Task: estimate the optB86b-vdW result for a free-standing 2D crystal of NaTiWO4 (P3m1) (number of layers: 1).
Answer: net magnetization 0.09 μ_B/atom

Q: What does GGA-PBEsol give for the (10-10) surface of MnZnSe2 (P-3m1) (13.0 Å film)?
A: The net magnetization is 1.20 μ_B/atom.

Q: What does GGA-PBEsol give for the (110) surface of MnCo2Ge (Fm-3m) (6.0 Å film)?
A: The net magnetization is 1.06 μ_B/atom.

Q: What does GGA-PBEsol give for MnZnTe2(11-20) surface (R3m) (thickness t = 4.3 Å) (remark: not the ground state)?
A: The net magnetization is 1.25 μ_B/atom.

Task: estimate the GGA-PBEsol result for CoCdAs(100) surface (P4/nmm) (thickness t = 8.0 Å).
Answer: net magnetization 0.00 μ_B/atom

Q: What does GGA-PBE give for the (110) surface of Mn2ZnAl (P4/mmm) (7.7 Å film)?
A: The net magnetization is 1.39 μ_B/atom.

Q: What does HSEsol give for a free-standing 2D crystal of NiSnBr6 (R3) (number of layers: 1)?
A: The net magnetization is 0.25 μ_B/atom.

Task: estimate the GGA-PBEsol result for the (110) surface of MnFePdNi (P4mm) (5.7 Å film).
Answer: net magnetization 1.98 μ_B/atom